We ran PBEsol on Ba4HfZrTi2O12 [I4/mmm] (+1% (001) biaxial strain) (remark: doubtful) and found that its harmonic average of the effective mass of holes over crystal directions is 1.196 m_e.

We ran PET-OMat-S (machine-learned potential) on VMnC [I-4m2] and found that its shear modulus (VRH average) is 79.92 GPa, its Young's modulus E in the Hill approximation is 197.5 GPa, its C11 is 379.6 GPa, its C12 is 72.59 GPa, its C13 is 42.26 GPa and its C33 is 155.9 GPa.

When Li4AsH [I41/a] (uniaxial [001] strain of -2.25%, laterally clamped) is calculated with PW91, the average electron effective mass is 0.31 m_e.

When SnTe (tin monotelluride) [Cmcm] (uniaxially strained by -1% along [100]) is calculated with LDA (remark: doubtful), the DOS within ~0.2 eV of EF is 0.032 states/eV per atom.

We ran Stillinger-Weber (force field) on CdHgSTe [R3m] (at p = 1 GPa) and found that its frequency of the lowest Γ-point optical mode (negative values denote imaginary frequencies) is 56.03 cm^-1.

When AlBCTe [P3m1] is calculated with rVV10 (remark: without LO-TO splitting), the highest optical phonon frequency at Γ is 912 cm^-1.

We ran PBE on MoCoNi [I4mm] and found that its density is 9.538 g cm⁻³, its mean distance to the closest neighbouring atom is 2.531 angstrom, its lattice constant a is 2.627 angstrom, its unit-cell parameter c is 10.77 angstrom and its mean distance between the molybdenum site and the 12 closest atoms is 2.629 angstrom.

When magnesium zinc sulfide (Mg3ZnS4) [C2/m] (-1.2% (010) biaxial strain) is calculated with PET-OMat-S (machine-learned potential), the cell volume per atom is 17.3 Å³ per atom.

We ran LDA on layered lithium niobite (uniaxially strained by -1.2% along [0001]) and found that its average electron effective mass is 1.63 m_e.

When a 2D form of bismuth indium sulfide (BiInS3) (fixed BiInSe3 cell) is calculated with PBE, the computed lowest direct band-gap energy E_dir is 1.606 eV.

We ran PBE on zinc copper tin oxide (ZnCuSn2O6) [Cm] and found that its mean distance between the copper site and the 4 closest atoms is 1.978 angstrom.

We ran HSE06 on zinc-blende tin monocarbide and found that its computed band gap is 1.61 eV.

Experiment gives CuInSe2 (I-42d) a band gap of 1.06 eV (0 K). When chalcopyrite copper indium selenide is calculated with r²SCAN+D4 (remark: doubtful: so small a gap may close between the k-points), the computed band gap is 0.06 eV.

We ran MACE-MPA-0 (machine-learned potential) on indium gallium aluminum phosphide (InGa3Al2P6) [Cm] and found that its bulk modulus K is 83 GPa.

When vanadium tantalum silicide (VTaSi2) [R-3m] is calculated with MACE-MPA-0 (machine-learned potential), the C44 is 134.1 GPa, the Poisson's ratio (Hill) is 0.274, the longitudinal wave velocity of the polycrystalline aggregate is 5.120 km s⁻¹, the S-wave velocity of the polycrystalline material is 2.857 km s⁻¹ and the elastic Debye temperature θD is 383.3 K.

We ran PBEsol on LiBiO3 (lithium bismuthate) [R-3c] (remark: doubtful) and found that its harmonic average of the effective mass of holes over crystal directions is 2.630 m_e.

We ran PBE+D3(BJ) on Cu2SSe [P3m1] (-3% (100) biaxial strain) and found that its DOS within ~0.4 eV of EF is 0.338 states/eV per atom.

We ran r2SCAN on Ag2CuSn [Pmm2] and found that its DOS within ~0.2 eV of EF is 0.244 states/eV per atom.

We ran PBE on a 2D form of BiSbSeTe2 (εyy = +3.2%, other strain components zero, y in-plane and ⊥ shortest lattice vector) (remark: doubtful) and found that its electron affinity (EA) is 4.83 eV.

We ran BLYP on cadmium zinc boride (CdZn3B) [P6/mmm] (at p = 6 GPa) (remark: doubtful) and found that its DOS within ~0.2 eV of EF is 0.271 states/eV per atom.

We ran PBEsol on HfWCSi [R3m] and found that its cell volume per atom is 14.0 Å³ per atom.

We ran PBE on scandium tin bismuth oxide (ScSn2BiO6) [Imm2] (at p = 4 GPa) and found that its computed band gap is 0.57 eV.

We ran GFN1-xTB (tight binding) on W2SSe3 [P-3m1] (at p = 0.5 GPa) and found that its computed lowest direct band-gap energy E_dir is 1.170 eV.

In experiments on GaP (zincblende, F-43m) at ambient pressure, the static permittivity is 11.1 (298 K). We ran LDA on GaP (gallium(III) phosphide) [R-3m] (at p = 4 GPa) (remark: doubtful) and found that its low-frequency dielectric constant is 13.1.